Computed values

When AlInPt (No. 64) is calculated with r2SCAN, the solar absorptance of a flat surface is 27 %, the −ε′/ε″ (633 nm) is 1.01, the optical reflectivity at a wavelength of 633 nm is 69 %, the visible light transmittance of a film 10 nm thick is 32 %, the 633 nm reflectivity contrast between light polarizations is 9 points and the ratio of the two largest principal plasma energies (smaller/larger) is 1. We ran LAK on MgBe2P2 (P-3m1) and found that its formation energy per atom is -0.52 eV per atom. When Mo3Si3Ti2 (No. 42) is calculated with r2SCAN+rVV10, the calculated density is 6.74 g cm⁻³, the energy above the convex hull of competing phases is 6 meV/atom, the cohesive energy Ec is 5.92 eV per atom and the density of states at the Fermi level is 0.60 per eV per atom. We ran r2SCAN on AlLiTe4Zn2 (No. 82) and found that its calculated density is 4.82 g cm⁻³ and its cohesive energy Ec is 2.85 eV per atom.